Computed values

Formula, Space group, Case, Theory, Remark, Energy of formation [eV per atom]
Cu₄EuP₃, P4/mmm, -, HSE, -, -0.50
AlAgSe₂, P3m1, -, SCAN, doubtful: it includes the strain energy of another functional's geometry, -0.61
Rh₅Nb, Cmmm, -, r²SCAN-L, doubtful: it includes the strain energy of another functional's geometry, -0.34
InRuO₄, P2₁/c, -, r²SCAN, -, -1.38
Fe7Cu, Fm-3m, -, r²SCAN, -, 0.11
Ir₂VYSb₂, Pmn2₁, -, HSE, -, -0.89
Bi3S4, C2/m, -, rev-vdW-DF2, -, -0.39
Co6Sn5Al, Cmmm, -, r²SCAN, -, 0.14
In₄CuIrBa₂, Amm2, -, r²SCAN, -, -0.45
VNb₃S₆Se₂, P3m1, -, LDA, doubtful: it includes the strain energy of another functional's geometry, -1.05
GaCuSiSe₄, Aem2, -, PET-OMat-S (machine-learned potential), -, -0.41
AlNb₂, I4/mmm, -, PET-OMat-S (machine-learned potential), -, -0.19
ordered Hg₀.₅Zn₀.₅S₀.₅Se₀.₅, P6₃mc, -, MACE-MPA-0 (machine-learned potential), -, -0.45
WTaS₃Se, P3m1, -, r²SCAN-L, doubtful: it includes the strain energy of another functional's geometry, -0.95
CrLi₃H₆, C2/m, -, RPA@r²SCAN, -, -0.26
Zn₂HgMg₃S₆, P1, P1 atomic arrangement with 50% mixed pairs, WC, doubtful: it includes the strain energy of another functional's geometry, -1.13
La5Pb2O12, C2/m, -, HSE, -, -2.52
AlAuV₄C₂, P-6m2, -, GGA-PBEsol, -, -0.52
V₃ZrO₆, R-3, -, r²SCAN, -, -2.84
InAuPd₂, P4/mmm, -, SCAN+rVV10, -, -0.49
Sn₂TiO₆, P-31m, P-31m atomic arrangement with 33% mixed pairs, GGA-PBEsol, -, -2.10
HfTiLiCuSn4, Pmm2, -, GGA-PBEsol, -, -0.28
AlZnIr₂, Pm-3m, -, r²SCAN, -, -0.69
FeMn₃Ti₄, I4/mmm, I4/mmm atomic arrangement with 42% mixed pairs, r²SCAN, -, -0.10
Al₂Ru₃Mn, P4/mmm, -, MACE-MPA-0 (machine-learned potential), not the ground state, -0.50
Al7N5P2, R3m, -, optPBE-vdW, doubtful: it includes the strain energy of another functional's geometry, -1.05
AgCsBr₂Cl, I4/mmm, -, WC, doubtful: it includes the strain energy of another functional's geometry, -1.09
CoHf₃, Cmcm, -, BEEF-vdW, doubtful: it includes the strain energy of another functional's geometry, -0.21
PdFe2B, Cmcm, -, PET-OMat-S (machine-learned potential), -, -0.13
Sn₆CuSb₂, P-62m, -, PET-OMat-S (machine-learned potential), -, 0.07
CrMnPt4Al2, P4/mmm, -, HSE, not the ground state, -0.92
PtZrHfS₃Se₃, Cm, -, r²SCAN+D3(BJ), -, -1.26